Computed values

When BaSr8CaSi4Se8 (Pmn21) is calculated with r²SCAN, the volume is 30.1 Å³/atom.